According to HSE06, tetragonal CrTi$_3$ZrN$_5$ (I4mm) has a largest local spin magnetic moment μ$_{spin}$ of 2.415 μ_B.
At the r2SCAN level, the (001) surface of rutile CrO2 (P42/mnm) (7.2 Å film) shows a largest local spin magnetic moment μ$_{spin}$ of 2.773 μ_B.
According to PBE, a (100)-oriented surface of tetragonal CoSbO$_4$ (I-4m2) (3.9 Å film) (remark: doubtful) has a largest local spin magnetic moment μ$_{spin}$ of 1.611 μ_B.
At the PBE level, a neutral F vacancy in LiBaGaF6 (P312) (27-atom cell) (remark: doubtful) shows a largest local spin magnetic moment μ$_{spin}$ of 0.346 μ_B.